crystal & system & theory & remark & result \\
\hline
N at the Σ13 (431)[-111] symmetric tilt grain boundary in fcc Cu & interstitial, 1.02 solute atoms per nm² & LAK + Landauer transport & the same calculation in r2SCAN missed its lab check on pure metals' clean boundaries; the solute changed the boundary's structure; may not be converged & specific resistance added to the clean boundary's 0.123 fΩ m²; specific resistance 0.270 fΩ m²; mean electron reflection probability 23.8 %; Landauer conductance per area 0.8811 ×10¹⁵ S/m² \\
Ru at the Σ3 (111)[1-10] symmetric tilt grain boundary in bcc Mo & substituting for Mo, 1.45 solute atoms per nm² & LAK + Landauer transport & the same calculation in r2SCAN missed its lab check on pure metals' clean boundaries; may not be converged & specific resistance added to the clean boundary's 0.089 fΩ m²; specific resistance 0.896 fΩ m²; mean electron reflection probability 51.0 %; Landauer conductance per area 0.5694 ×10¹⁵ S/m² \\
interstitial fluorine impurity at the [1-10]-axis Σ9 (221) symmetric tilt boundary in RuAl (CsCl prototype) & 1.25 solutes per nm² of boundary & LAK + Landauer transport & the same calculation in r2SCAN missed its lab check on pure metals' clean boundaries; may not be converged & specific resistance added to the clean boundary's 0.241 fΩ m²; specific resistance 1.14 fΩ m²; mean electron reflection probability 61.1 %; Landauer conductance per area 0.5353 ×10¹⁵ S/m² \\
O at the 22° (10 -9 -1 7)/(5 -11 6 7) asymmetric GB in hcp Ru & lowest configuration found in the search, areal density 1.69 solute atoms/nm² & r²SCAN + Landauer transport & this method missed its lab check on pure metals' clean boundaries; the solute changed the boundary's structure & specific resistance added to the clean boundary's 0.061 fΩ m²; specific resistance 0.724 fΩ m²; mean electron reflection probability (incident from the (10 -9 -1 7) grain) 52.9 %; mean electron reflection probability (incident from the (5 -11 6 7) grain) 54.0 %; Landauer conductance per area 0.7392 ×10¹⁵ S/m² \\
NiAl bicrystal (CsCl structure type) with Ni atoms replaced by Al at its Σ9 (221)[1-10] symmetric tilt boundary & 1.35 solutes per nm² of boundary & LAK + Landauer transport & the same calculation in r2SCAN missed its lab check on pure metals' clean boundaries; a lower structure may exist; may not be converged & specific resistance added to the clean boundary's -0.050 fΩ m²; specific resistance 1.13 fΩ m²; mean electron reflection probability 54.5 %; Landauer conductance per area 0.4815 ×10¹⁵ S/m² \\
S at the Σ11 (113)[1-10] symmetric tilt grain boundary in fcc Rh & interstitial, 2.78 solute atoms/nm² & PBEsol + Landauer transport & the same calculation in r2SCAN missed its lab check on pure metals' clean boundaries; may not be converged & specific resistance added to the clean boundary's 0.114 fΩ m²; specific resistance 0.315 fΩ m²; mean electron reflection probability 42.5 %; Landauer conductance per area 1.348 ×10¹⁵ S/m² \\
P solute at the Ir Σ5(210)[001] STGB (fcc) & substituted for Ir, areal solute concentration 6.05 atoms/nm² & PBEsol + Landauer transport & the same calculation in r2SCAN missed its lab check on pure metals' clean boundaries; the solute changed the boundary's structure; may not be converged & specific resistance added to the clean boundary's 0.367 fΩ m²; specific resistance 0.815 fΩ m²; mean electron reflection probability 62.7 %; Landauer conductance per area 0.7701 ×10¹⁵ S/m² \\